Simulation summary

PBEsol gives beta-ruthenium tetraphosphide (P-1) a median optical transition energy E_med of 3.880 eV. PBEsol predicts that orthorhombic HfSiC2 (Pmc21) has a lowest optical-branch frequency at the BZ center (negative for an imaginary mode) of 73.78 1/cm. LDA predicts that B substituting for Al (site 6 of 6) in Al6PAsSb4 (P1) (1 in 24) (remark: doubtful: it includes the strain energy of another functional's geometry) has a substitution energy E_sub of 2.16 eV. OFR2 predicts that tetragonal Mg2NbPd3 (P4/mmm) has a calculated band gap E_g of 0.00 eV. HSE06 gives Sn replacing In (Sn_In) (site 3 of 3) in orthorhombic InAlPSb (Pmm2) (1 in 6) a calculated widest band gap in the vicinity of the Fermi level of 0.561 eV and a calculated E_LUMO − E_HOMO of 0.000 eV. PBEsol predicts that Mn substituting for W (site 3 of 3) in W7Mo (P-4m2) (7.14% Mn) has a N(E) within ~0.4 eV of E_F of 0.579 states/eV per atom, a spin polarization ratio near the Fermi energy of 10.98 %, a total magnetic moment per cell of 1.044 μ_B and a max. atomic spin moment m_s of 1.214 μ_B. LDA predicts that Ga replacing Pb (Ga_Pb) (site 1 of 5) in monoclinic Pb5Sn2S5Se2 (Cm) (1 in 15) has a calculated E_LUMO − E_HOMO of 0.000 eV. PBEsol gives hexagonal InSn3(0001) surface (P63/mmc) (10.9 Å film) a surface energy γ of 0.43 J/m².